DFT results

compound & symmetry & functional & bulk modulus B [GPa] \\
\hline
Ta₃N₂ & R3̄c, #167 & DFT-r2SCAN & 316 \\
Au₂GaAlO₄ & P3̄m1, #164 & DFT-r2SCAN & 187 \\
ScNiB₂ & Cmcm, #63 & DFT-r2SCAN & 206 \\
InV₂Cl₆ & P2/m, #10 & r2SCAN+rVV10 & 17 \\
Sc₂Te & P4/nmm, #129 & DFT-r2SCAN & 74 \\
Ru4GaGe3 & Im-3m & DFT-r2SCAN & 234 \\
ScNiAs & P6₃/mmc, #194 & DFT-r2SCAN & 126 \\
B₉C₂N₉ & Pm, #6 & r2SCAN+rVV10 & 148 \\
W₂P & P4/nmm, #129 & DFT (LDA) & 281 \\
CaAsOF₅ & P1, #1 & DFT-r2SCAN & 19 \\
TlGa₁₂As₁₃ & R3, #146 & DFT-r2SCAN & 70 \\
LiPtZn₂ & Fm3̄m, #225 & r2SCAN+rVV10 & 124 \\
TaNbSi & Fmmm, #69 & DFT-r2SCAN & 215 \\
Sr₂NbO₄ & I4/mmm, #139 & r2SCAN+rVV10 & 145 \\
CsTa₉Te₁₆ & P3̄m1, #164 & r2SCAN+rVV10 & 32 \\
Pd₅AlI₂ & I4/mmm, #139 & DFT-r2SCAN & 26 \\